Crystal  Symmetry  System  Method  Remark  Result
rhombohedral Sn5Ge4Si  No. 160  -  DFT-HSE06  -  volume 28.6 Å³ per atom
hexagonal Ni5Pt  No. 187  (0001)-plane biaxial strain: +0.75%  DFT-PBEsol  -  net magnetic moment 0.62 μB per atom
monoclinic Nb3Ta  No. 10  constrained to the TaMo3 lattice  DFT-r2SCAN  -  mean distance to the nearest neighbour 2.738 Å; mean distance from the Nb site to its 8 nearest neighbours 2.757 Å
tetragonal WVZr  No. 129  -  MACE-MPA-0 (machine-learned potential)  -  elastic constant C44 22.36 GPa; Poisson's ratio (Hill average) 0.408; longitudinal speed of sound in a polycrystal 4.215 km/s; transverse speed of sound in a polycrystal 1.661 km/s; elastic Debye temperature 216.3 K
rhombohedral Ge3C  No. 166  constrained to the Si3C lattice  PET-OMat-S (machine-learned potential)  -  lowest optical phonon at the zone centre (negative if imaginary) 17.36 cm⁻¹
delafossite CoPdO2  -  +1.5% uniaxial deformation along [0001], cell otherwise fixed  DFT-r2SCAN  -  uniaxial stress, positive in tension 8.437 GPa
trigonal PbGe8Si3  No. 156  shear strain of +2.25% between the [1-100] and [11-20] directions  DFT-PBEsol  -  energy relative to the unstrained cell 1.125 meV/atom; shear stress 0.717 GPa
tetragonal InPd7  No. 139  +3% uniaxial deformation along [100], cell otherwise fixed  GFN1-xTB (tight binding)  -  lowest optical phonon at the zone centre (negative if imaginary) 66.83 cm⁻¹
monoclinic Zr3HfB4  No. 8  -  PET-OMAD-S (machine-learned potential)  -  volume 13.0 Å³ per atom
orthorhombic VBaN3  No. 63  under 8 GPa  DFT-PBEsol  -  density of states within about 0.2 eV of the Fermi level 0.235 states/eV per atom
rhombohedral InLuC3N6  No. 161  -  CAM-B3LYP  -  volume 14.8 Å³ per atom
orthorhombic AlB2N3  No. 36  (001)-plane biaxial strain: +1%  DFT-r2SCAN  -  lowest optical phonon at the zone centre (negative if imaginary) 222.8 cm⁻¹; mean lattice thermal conductivity at 300 K 98.02 W/(m K); mean lattice thermal conductivity at 300 K with a single isotope of each element 102.5 W/(m K)
monoclinic InCu2  No. 15  (010)-plane biaxial strain: -1.2%  DFT-r2SCAN  -  lattice constant a 8.006 Å; lattice constant b 4.883 Å; lattice constant c 5.386 Å; density 9.158 g/cm³; mean distance to the nearest neighbour 2.590 Å; shortest distance from In to its first shell of neighbours 2.677 Å
tetragonal ScCaAs  No. 129  -  MACE-MPA-0 (machine-learned potential)  -  volume 23.5 Å³ per atom
YNiB2  Amm2  +0.75% uniaxial strain along [100]  DFT-HSE06  -  density of states within about 0.2 eV of the Fermi level 0.345 states/eV per atom; mean Fermi velocity 4.029 10⁵ m/s; energy relative to the unstrained cell 0.463 meV/atom; uniaxial stress, positive in tension 1.346 GPa
orthorhombic Ca4NSbTe  No. 63  -  DFT-PBEsol  without LO-TO splitting  highest zone-center phonon frequency 456 cm⁻¹